Computed values

Task: estimate the ωB97X-D3(BJ) result for gaseous InCpMe2 (name: (cyclopentadienyl)dimethylindium).
Answer: shortest In-C distance (center to ligand) 2.125 Å, longest In-C distance (center to ligand) 3.266 Å, C-In-C angle 132 degrees, smallest C-In-Cp angle 96 degrees and largest C-In-Cp angle 132 degrees

Q: What does r2SCAN meta-GGA give for an O atom (neighbours Zn at 1.95 Å (which has 4 O), Zn at 1.98 Å (5 O), In at 2.16 Å (6 O), Zn at 2.17 Å (5 O); H at 2.28 Å; 2.28 Å from the defect) at interstitial H (charge 0; as H on metal; nearest metals Zn at 1.7 Å, Zn at 2.3 Å, In at 2.7 Å, Ga at 2.7 Å and Zn at 3.0 Å) in amorphous 1:1:2 indium-gallium-zinc oxide (remark: a learned potential made the glass; this form is never the stable one in HSE06)?
A: The net s spin on the atom (in its PAW sphere) is 0.005 electrons and the net p spin on the atom (in its PAW sphere) is 0.149 electrons.

Task: estimate the r2SCAN meta-GGA result for a single Li interstitial in silicon-rich amorphous SiN:H with 13% H content (in charge state +1, mean value across supercells) (remark: not checked against measurements; the glass is a bond-switching model).
Answer: barrier to migrate 10 Å from its lowest site 1.51 eV

Q: What does DD-r2SCAN give for Rh_i in corundum (alumina) (net spin moment: 0 μB for charge +3, 1 μB for charge +2, metastable defect configuration for charge +2) (remark: such values missed their lab check)?
A: The vertical emission energy if radiative (electron capture at charge +3) is 3.89 eV, the vertical photoionization energy (electron release from charge +2) is 7.27 eV, the vertical emission energy if radiative (hole capture at charge +2) is 2.88 eV and the vertical photoionization energy (hole release from charge +3) is 6.26 eV.

Q: What does transition-state theory on rev-vdW-DF2//r2SCAN+rVV10 give for NH3 adsorbed on a full inhibitor layer of (dimethylamino)trimethylsilane (bound by SiMe3(NMe2) → SiC5H14N* + ½ H2; 1.9 per nm²) on bare Ru(0001) surface (1.57 nm² of surface per supercell) (remark: r2SCAN+rVV10 missed its lab check on layers' densities and losses)?
A: The Arrhenius activation energy of molecular desorption (250 °C) is 0.55 eV, the log10 of the rate constant of molecular desorption in s⁻¹ (150 °C) is 9.8, the log10 of the rate constant of molecular desorption in s⁻¹ (250 °C) is 11.1, the log10 of the rate constant of molecular desorption in s⁻¹ (350 °C) is 11.9 and the log10 of the rate constant of molecular desorption in s⁻¹ (450 °C) is 12.5.

Q: What does rev-vdW-DF2 give for Al(C2H5)2Br adsorbed on the (110) facet of Al3Ta with Al as the terminating layer (remark: some starts fell apart, so it may be short-lived)?
A: The zero-point energy change on adsorption is 0 eV, the net Bader charge on the adsorbate is -0.94 e, the work function change on adsorption (one adsorbate per 1.4 nm²) is 0.03 eV and the highest harmonic wavenumber of the adsorbate is 2984 cm-1.

Q: What does rev-vdW-DF2 give for S-substitutional Si in freestanding ML 2H-MoS2 (remark: a lower bound, as the guest's own compounds aren't counted; not checked against measurements)?
A: The formation energy when neutral (Mo-rich, with Si from diamond-structure Si) is 2.21 eV and the formation energy when neutral (S-rich, with Si from diamond-structure Si) is 3.55 eV.

Task: estimate the r2SCAN meta-GGA result for heavily Al-doped 4H-SiC (P6_3mc) with 2.78% substitution on the C sublattice (1.3×10²¹ cm⁻³) (ordered array of neutral impurities on quasi-cubic (k) sites, 4 nearest-neighbor Si, pure host's r2SCAN lattice, local symmetry 3m, spin-orbit coupling neglected) (remark: not checked against measurements; another form is close in energy, and other methods may prefer it).
Answer: magnetic moment per dopant 0.99 μB, magnetic moment on Al 0.14 μB and magnetic moment on Al's neighbors 0.20 μB

Q: What does ωB97M-V//ωB97X-D3(BJ) give for the gas-phase dissociation HfMe3⁻ → HfMe2⁻ + CH3 (remark: not checked against measurements)?
A: The dissociation energy at 0 K is 3.16 eV.

Q: What does rev-vdW-DF2 give for the decomposition of adsorbed Mo(NH)F4 to adsorbed MoF4 and NH over the Mo/N-terminated (001) surface of β-Mo2N (remark: this method puts whole depositions too far uphill)?
A: The reaction energy (each species adsorbed separately) is -0.11 eV.

Q: What does RPBE give for Cl_1 on Mo(110) (remark: the same calculation in r2SCAN+rVV10 missed its lab check on barriers)?
A: The hopping diffusion barrier in the easiest direction is 0.136 eV.

Q: What does HSE06 on r2SCAN geometries give for an O atom (neighbours Ga at 1.88 Å (which has 4 O), Ga at 1.94 Å (4 O), Zn at 2.18 Å (4 O), In at 2.31 Å (5 O); 2.68 Å from the defect) at an O vacancy (charge +2; the missing O was bonded to 1 In, 2 Ga and 1 Zn; nearest metals In at 2.2 Å, Zn at 2.4 Å, Ga at 2.5 Å, Ga at 2.8 Å and In at 3.1 Å) in InGaZnO4 quenched into the amorphous state at 3 K ps⁻¹ (remark: such values missed their lab check; a learned potential made the glass)?
A: The quadrupole coupling C_Q of ¹⁷O is -3.74 MHz and the field-gradient asymmetry η is 0.69.

Task: estimate the transition-state theory on r2SCAN+rVV10 with PBEsol's prefactor result for a single Rh adatom on the Rh_0.75Pt_0.25 surface alloy on Rh(111) (alloyed in the top layer only) (remark: not checked against measurements; functionals disagree on its spin; the slab's magnetism may be an artefact; the added element's arrangement is assumed).
Answer: rate per path of hopping in the easiest direction (25 °C) 2.8e+08 s⁻¹, rate per path of hopping in the easiest direction (100 °C) 1.7e+09 s⁻¹, rate per path of hopping in the easiest direction (250 °C) 1.3e+10 s⁻¹ and rate per path of hopping in the easiest direction (400 °C) 3.9e+10 s⁻¹

Q: What does HSE06 ΔSCF on r2SCAN+rVV10 geometries give for a Si atom (in SiH3; bonded to 3 H, and to O of the surface) of reacted SiH4 (split into SiH3 (on O) and H (on Hf)) on clean monoclinic HfO2(-111) slab (surface concentration Γ = 0.76 nm⁻²) (remark: not checked against measurements; other products may be lower)?
A: The core-level Si 2p3/2 binding-energy shift (relative to Si bonded to 4 H in gaseous SiH4) is -1.22 eV.

Task: estimate the r2SCAN+SOC + Boltzmann transport with a constant mean free path result for L12 ZrRh3 (after r2SCAN structural relaxation) (remark: the same calculation in r2SCAN missed its lab check).
Answer: ordinary weak-field Hall coefficient at 295 K (negative if electron-like) 1.21 ×10⁻¹⁰ m³/C

Q: What does r2SCAN-D4//ωB97X-D3(BJ) give for the gas-phase dissociation Y(OMe) → Y + OCH3 (remark: not checked against measurements; an atom's spin-orbit lowering may be too small)?
A: The bond dissociation energy at 0 K is 4.75 eV.

Q: What does r2SCAN+rVV10 give for the reaction Si-N + H2S → Si-SH + H-N of one molecule with one Si-N bond in a-Si3N4 (encounter complex before reaction at one 1.82 Å bond selected for a low-lying TS, attacked Si centre with 4 N ligands, departing N linked to 3 Si at 90° and 134° to that bond) (remark: a learned potential made the glass; other bonds change too; the molecule is no longer intact at the start)?
A: The Bader charge of the attacked Si is 3.04 e, the Bader charge of the leaving N is -2.21 e, the Bader charge of the molecule's S is -0.10 e and the Bader charge of the transferred H is -0.01 e.

Q: What does B2GP-PLYP-D3(BJ)//ωB97X-D3(BJ) give for the gas-phase ion-pair formation e⁻ + GeH2(NMe2)2 → GeH2(NMe2)⁺ + NMe2⁻ + e⁻ (remark: not checked against measurements)?
A: The thermochemical threshold energy at 0 K is 8.93 eV.

Task: estimate the transition-state theory on HSE06-D3(BJ)//r2SCAN+rVV10 result for the reaction O-H* + InCp → O-In* + CpH (InCp = (cyclopentadienyl)indium) at a full inhibitor layer of (dimethylamino)trimethylsilane (bound by SiMe3(NMe2) + H* → SiC3H9* + C2H7N; 2.8 per nm²) on amorphous SiO2 with 4.1 OH per 100 Å² of surface (in-plane cell area 1.45 nm², pressure of the gas 10 Pa) (remark: not checked against measurements; one patch of a glass that a learned potential made; the slab has a lower form; with estimated vibrations).
Answer: Arrhenius activation energy of the reaction from the adsorbed state (250 °C) 1.45 eV, log10 of the rate constant of the reaction from the adsorbed state in s⁻¹ (250 °C) -0.9, log10 of the reverse rate constant in s⁻¹ (250 °C) 0.9 and log10 of the reaction probability per collision (250 °C) -13.4

Task: estimate the transition-state theory on rev-vdW-DF2//r2SCAN+rVV10 result for the etch step (*Si)SiH2(OH) + H2O(g) → *SiH + SiH2(OH)2(g) (H2O breaking the last Si-Si back bond) on H-covered Si(111) with one adatom bound to each topmost Si (simulation box with 1.15 nm² in-plane area) (remark: r2SCAN+rVV10 missed its lab check on barriers).
Answer: log10 of the rate of crossing the barrier in s⁻¹ (from the gas at 1 Torr, per free site, 25 °C) -14.9, log10 of the rate of crossing the barrier in s⁻¹ (from the gas at 1 Torr, per free site, 250 °C) -7.5, log10 of the rate of crossing the barrier in s⁻¹ (from the gas at 1 Torr, per free site, 600 °C) -3.5, log10 of the rate constant of crossing the barrier in s⁻¹ (from the adsorbed state, 25 °C) -10.8, log10 of the rate constant of crossing the barrier in s⁻¹ (from the adsorbed state, 250 °C) -1.3 and log10 of the rate constant of crossing the barrier in s⁻¹ (from the adsorbed state, 600 °C) 3.7

Q: What does HSE06 hybrid DFT give for N_i in wurtzite aluminum nitride (P63mc) (charge +1, spin 1, about Cs symmetry, nucleus: Al with 4 N at 1.85 to 1.92 Å, 1.92 Å from the atom with the most spin)?
A: The quadrupole coupling eQVzz/h of ²⁷Al is 15.0 MHz, the field-gradient asymmetry η is 0.20, the net spin on the atom (in its Voronoi cell) is 0.035 electrons, the net s spin on the atom (in its PAW sphere) is 0.005 electrons, the net p spin on the atom (in its PAW sphere) is 0.013 electrons and the net d spin on the atom (in its PAW sphere) is 0.011 electrons.

Q: What does r2SCAN-D4//ωB97X-D3(BJ) give for the gas-phase dissociative ionization e⁻ + SiMe3(CH2tBu) → SiMe2(CH2tBu)⁺ + CH3 + 2 e⁻ (remark: not checked against measurements)?
A: The thermochemical threshold energy at 0 K is 9.54 eV.

Task: estimate the optB88-vdW//rev-vdW-DF2 result for Cu(111) with adsorbed AlH3I (remark: the same calculation in rev-vdW-DF2 missed its lab check; a bond is so stretched that an adsorbate may be little more than its pieces; some starts fell apart, so it may be short-lived).
Answer: formation energy (against Al(s), HI(g) and H2(g)) -2.05 eV

Q: What does CCSD(T)//ωB97X-D3(BJ) give for the gas-phase dissociative electron attachment e⁻ + SiH2(OSiMe3) → SiH2⁻ + OSiMe3 (remark: not checked against measurements)?
A: The thermochemical threshold energy at 0 K is 3.47 eV.

Q: What does HSE06 on r2SCAN geometries give for an In atom (bonded to 5 O; to 6 O without the defect; 2.32 Å from the defect) at an O vacancy holding one H (charge +1; as H on metal; the missing O was bonded to 1 In and 3 Zn; nearest metals Zn at 1.9 Å, Zn at 2.0 Å, In at 2.3 Å, Zn at 2.4 Å and Zn at 3.1 Å) in a-InZnO (In:Zn = 1:3) (remark: such values missed their lab check, which had only other elements; a learned potential made the glass)?
A: The quadrupole coupling C_Q of ¹¹⁵In is 215 MHz.

Q: What does r2SCAN meta-GGA give for a single interstitial Mo atom in a-Ir45Ta55 (seeded in the largest open-volume sites and relaxed, site-averaged) (remark: this method missed its lab check; a learned potential made the glass; single hops understate the barrier to diffusion)?
A: The barrier of the easiest single hop is 1.57 eV.

Task: estimate the r2SCAN meta-GGA result for an extra K atom in borosilicate glass with four B to 15 Si (Fermi level at mid-gap) (remark: not checked against measurements; the glass is a bond-switching model).
Answer: most stable charge state 1 e

Task: estimate the r2SCAN meta-GGA result for an O atom (bonded to 2 In and 2 Zn; 2.46 Å from the defect) at an O vacancy (charge +2; the missing O was bonded to 2 In and 2 Zn; nearest metals In at 2.0 Å, Zn at 2.4 Å, In at 2.7 Å, Zn at 2.8 Å and In at 3.4 Å) in amorphous 4:1:1 indium-gallium-zinc oxide (remark: not checked against measurements; a learned potential made the glass; includes a lasting rearrangement of the glass; without the cell's charged background, about 0.2 eV higher per unit of positive charge; with the core hole its sign may differ).
Answer: initial-state O 1s binding-energy shift (relative to its element's mean in the defect-free film) 0.08 eV and initial-state O 1s binding-energy shift (relative to the same atom without the defect) 0.56 eV

Q: What does transition-state theory on RPBE//r2SCAN+rVV10 give for the ligand transfer O* + SF4 → O-SF3* + F*, which hands F to a top Co atom (originally bonded to 5 O) on CoO(100) at zero adsorbate coverage (periodic surface cell, 1.42 nm² in area) (remark: not checked against measurements; a higher saddle may lie on the way; a surface atom is also pulled from its site)?
A: The log10 of the rate constant of crossing the barrier in s⁻¹ (from the adsorbed state, 150 °C) is -0.3, the log10 of the rate constant of crossing the barrier in s⁻¹ (from the adsorbed state, 250 °C) is 2.3 and the log10 of the rate constant of crossing the barrier in s⁻¹ (from the adsorbed state, 350 °C) is 4.0.

Q: What does CCSD(T)//ωB97X-D3(BJ) give for the gas-phase dissociation W(PF3) → W + PF3 (remark: not checked against measurements; includes a large, rough spin-orbit shift; a ground state's spin is unsure)?
A: The bond dissociation energy at 0 K is 0.86 eV.

Task: estimate the RPBE//rev-vdW-DF2 result for the reaction CHCHO* + O* → CHCO* + OH* on the W(110) surface (remark: not checked against measurements).
Answer: reaction energy (each species adsorbed separately) 0.60 eV

Task: estimate the r2SCAN meta-GGA result for interstitial N at the coincidence interface of Al-terminated θ-CuAl2(001) with Ti(0001) (one solute atom per 1.08 nm², matched at 3:15 surface cells, rotated by 15°, Ti strained by 0.1% and -3.6%) (remark: this method missed its lab check; an idealized interface, with no sites tried inside the Ti; the partner has distorted; the host has moments that may be an artifact; the interface was relaxed in a higher electronic state; may not be fully relaxed; the conductor would break within itself first).
Answer: Rice-Wang change in the work of separation per solute atom (negative if embrittling) (solute on the CuAl2 fracture surface) 1.78 eV and change in the work of separation per area (solute on the CuAl2 fracture surface) 0.26 J/m²